DFT results

r²SCAN run on missing oxygen atom in amorphous In-Zn oxide with an In-to-Zn atomic ratio of 5:1, 174-atom supercell, sample 7, EF at the CBM, referenced to ½O2 (remark: a learned potential made the glass; not checked against measurements; corrected for the glass's own relaxation) finished: formation energy E^f[X^q] of the lowest-energy site, q = +2 = 0.69 eV
transition-state theory on rev-vdW-DF2//r2SCAN+rVV10 run on amorphous SiO2 with 4.1 OH/nm², reaction Ru(tmm)(CO)3 → Ru(tmm)(CO)2* + CO (Ru(tmm)(CO)3 = tricarbonyl(trimethylenemethane)ruthenium) at a full inhibitor layer of (tert-butyl)(dimethylamino)dimethylsilane (bound by SiMe2(tBu)(NMe2) + H* → SiC6H15* + C2H7N; 2.1 per nm²), A = 1.45 nm², P = 10 Pa (remark: not checked against measurements; from a constrained structure, not a true saddle; one patch of a glass that a learned potential made; the slab has a lower form; with estimated vibrations) finished: log10(net TOF / s⁻¹) at 150 °C, without competing reactions = -22.7, log10(net TOF / s⁻¹) at 250 °C, without competing reactions = -18.6, log10(net TOF / s⁻¹) at 350 °C, without competing reactions = -15.8
r2SCAN+rVV10 run on Al2O3 (amorphous), one N2 molecule, TS geometry, diffusion bottleneck of a single cell, ring with 5 Al and 5 O, center 1.66 Å from the nearest atom of the guest-free host, shortest contact d(N–Al) = 2.02 Å (remark: a learned potential made the glass; bonds of the glass change; for the intact gas, which may also react with the glass; the gas is partly an ion, which semilocal DFT favours; a lower path may be missing) finished: molecular Bader charge = -0.39 e, bond length of the molecule = 1.139 Å, Δr_max of the host atoms = 0.78 Å, glass deformation energy E_def = 2.32 eV
rev-vdW-DF2 run on atomic nitrogen adsorbed on the silicon-terminated (10-12) surface of TaSi2, N coverage 1.0 atoms/nm², lowest-energy site finished: ν_min(N) (lowest of 3 modes, fixed host) = 359 1/cm, vibrational wavenumber of N in the frozen host (intermediate mode of three) = 440 1/cm, largest of the three nitrogen vibration frequencies in the rigid-lattice approximation = 692 1/cm
r2SCAN+rVV10 run on monoclinic (P21/c) HfO2 with Al on 12.5% of the cation sites and F on 6.25% of the anion sites, stress-free, one quasi-random Hf28Al4O60F4 cell (remark: not checked against measurements) finished: pseudocubic lattice parameter, shortest axis = 5.062 Å, bpc (apc ≤ bpc ≤ cpc) = 5.088 Å, pseudocubic long-axis length = 5.312 Å
r²SCAN run on NiSi in Pnma, orthorhombic, self-supporting film (orientation (010), thickness 0.67 nm), 4 atomic layers thick, top surface covered by an ordered nitrogen overlayer at 3.5 atoms nm⁻², T = 300 K, current ∥ [100] (remark: not checked against measurements) finished: Sharvin conductance per unit width with EF shifted by -0.2 eV = 3.21 G₀/nm, Sharvin conductance per unit width with EF shifted by -0.1 eV = 3.42 G₀/nm, Sharvin conductance per unit width with EF shifted by +0.1 eV = 3.73 G₀/nm, Sharvin conductance per unit width with EF shifted by +0.2 eV = 3.43 G₀/nm
ωB97M-V//ωB97X-D3(BJ) run on the gas-phase dissociation PH2Cl → PHCl + H (remark: not checked against measurements) finished: energy required to break the bond at T = 0 K = 3.28 eV
r2SCAN-D4//ωB97X-D3(BJ) run on protolytic elimination of HF from AlF3 + H2O2 to form Al(OOH)F2 in the gas phase finished: ΔHr(T = 298 K) = 21.9 kJ mol⁻¹
r²SCAN run on Si DB (back bonds: 2 Si, 1 O) + F near the SiO2/Si(001) interface, d_int = 1.3 Å (in Si, from interface #1) (remark: one site in one model; the site was built around H, so may be tight; a lower structure may be missing; not checked against measurements) finished: fluorine binding energy (positive when bound, relative to the free atom) for a charge-conserving reaction at q = 0 = 6.33 eV, BE relative to gas-phase atomic F (EF − EV = 0 in Si, positive = favorable binding) = 6.33 eV, F binding energy with respect to the isolated atom, Fermi energy at the centre of the Si band gap (positive if binding is favourable) = 6.33 eV, Eb vs. free F atom (EF = EC of Si, positive if bound) = 6.33 eV
r²SCAN run on amorphous In2O3 containing an O_i defect, at a site where it rests at charge 0 as a peroxide ion, with O bonded to In at 2.20 Å, In at 2.49 Å, In at 2.58 Å, In at 2.65 Å, and O bonded to In at 2.21 Å, In at 2.27 Å, In at 2.31 Å, Fermi level at the conduction band minimum, against ½O2 (remark: a learned potential made the glass; not checked against measurements, and a related check on crystals missed; one site in one model) finished: ΔEf (charge 0) = 0.67 eV, ΔEf (charge -2) = 0.76 eV
HSE06-D3(BJ)//r2SCAN+rVV10 run on fluorine-passivated β-Ga2O3(010) with 11.6 fluorine atoms per nm², reaction Ga(acac)2* + F* + Sn(acac)2(g) → Ga(acac)3* + SnF(acac)(g) at a top Ga atom (originally bonded to 3 F and 2 O), in-plane supercell area: 1.37 nm2 (remark: not checked against measurements; a state may be metastable; crowded by its periodic images; the surface is metastable, as it has a lower form) finished: reaction energy of ligand uptake = 0.24 eV
r2SCAN+rVV10 run on unmodified (-111) face of monoclinic-phase HfO2, etch step *Hf + *OH + HCl(g) → *Hf-Cl + H2O(g) (HCl turning OH into H2O; once the site has reacted with 1 HCl), in-plane supercell area: 1.31 nm2 finished: difference in zero-point energy between the transition state and the adsorbed state (TS minus adsorbed) = 0.02 eV, change in zero-point energy from the separated reactants to the transition state = 0.04 eV, zero-point energy correction to the pre-reaction adsorption energy = 0.02 eV
CCSD(T) with measured sublimation enthalpies and rev-vdW-DF2's formation energy of the solid run on the reaction MoCl4(g) + 8 SiH3Cl(g) → MoSi2(s) + 6 SiCl2(g) + 12 H2(g) finished: reaction enthalpy at 298 K = 3.21 eV
r²SCAN run on tetragonal (P42/nmc) Hf0.5Zr0.5O2 with Ga on 6.25% of the cation sites and compensating vacancies on 1.56% of the O sites, clamped to the polar phase's (001) plane at -2% biaxial strain, in its own lowest orientation, one quasi-random Hf15Zr15Ga2O63 cell (remark: the same calculation in r2SCAN+rVV10 missed its lab check; the tetragonal cell is distorted, and is tetragonal only on average) finished: ΔE relative to the polar Pca2_1 film = 6.8 meV per formula unit
transition-state theory on optB88-vdW//r2SCAN+rVV10 run on clean (110) surface of tungsten, HfI4 adsorbed on a full inhibitor layer of trimethoxy(propyl)silane (bound by Si(nPr)(OMe)3 → SiC5H13O2* + CH2O* + ½ H2; 2.0 per nm²), 1.48 nm² periodic slab model (remark: not checked against measurements; with estimated vibrations) finished: Arrhenius desorption activation energy of the intact molecule at 250 °C = 0.81 eV, log10 k_des (k_des in s⁻¹) for desorption of the intact molecule at 150 °C = 8.2, log10 k_des (k_des in s⁻¹) for desorption of the intact molecule at 250 °C = 10.0, log10 k_des (k_des in s⁻¹) for desorption of the intact molecule at 350 °C = 11.3
B2GP-PLYP-D3(BJ)//ωB97X-D3(BJ) run on the gas-phase dissociation SnMeBr → SnMe + Br (remark: not checked against measurements) finished: energy required to break the bond at T = 0 K = 3.47 eV